DFT results

| compound | space group | system | method | remark | thermoelectric power (TEP) at 600 K with doping of 1e+18 per cubic centimetre [μV K⁻¹] | thermoelectric power (TEP) at 600 K with doping of 1e+19 per cubic centimetre [μV K⁻¹] | thermoelectric power (TEP) at 600 K with doping of 1e+20 per cubic centimetre [μV K⁻¹] | thermoelectric power (TEP) at 600 K with doping of 1e+21 per cubic centimetre [μV K⁻¹] |
|---|---|---|---|---|---|---|---|---|
| Cu₂ZnO₄ | No. 141 | hole transport | r²SCAN+SOC | The undoped crystal's own electrons and holes change the coefficient by 10 μV/K or more up to 10¹⁹ per cm³ at 600 K and up to 10²⁰ at 900 K, and the second set's often at heavier doping and lower temperature too. Those values, of which some even have their sign reversed, hang on the gap, and on giving electrons and holes the same relaxation time. r2SCAN usually makes a gap too narrow. HSE06 gives these bands a gap of 2.26 eV | -96 | 494 | 463 | 267 |
| sodium cadmium sulfate | No. 15 | hole transport | HSE06+SOC | - | 755 | 557 | 358 | 161 |